rev-vdW-DF2 run on HfTi3C2N2 in I4/mmm finished: ΔHf = -1.45 eV atom⁻¹
PBEsol run on KRhSe2 in P-3m1 finished: ΔHf = -0.73 eV atom⁻¹
r2SCAN+SOC run on YTlGeBr6 in P312 finished: ΔHf = -1.47 eV atom⁻¹
HSE06 run on LaYSn2 in P4/mmm finished: ΔHf = -0.75 eV atom⁻¹
optB88-vdW run on WCu2Ag in P4/mmm finished: ΔHf = 0.25 eV atom⁻¹
PBEsol run on InGa3VSb5 in R3m finished: ΔHf = 0.09 eV atom⁻¹
PBEsol run on YAuO2 in R-3m finished: ΔHf = -2.30 eV atom⁻¹
HSE06 run on NbW3 in Immm (remark: doubtful: it includes the strain energy of another functional's geometry) finished: ΔHf = -0.06 eV atom⁻¹
LDA run on CeIrPt in Imma finished: ΔHf = -0.83 eV atom⁻¹
optB88-vdW run on LaYPdZn in Amm2 finished: ΔHf = -0.60 eV atom⁻¹
r2SCAN+rVV10 run on MoSn3S7Se in P3m1 finished: ΔHf = -0.55 eV atom⁻¹
PBEsol run on WMoCuPt in Pmmm finished: ΔHf = 0.03 eV atom⁻¹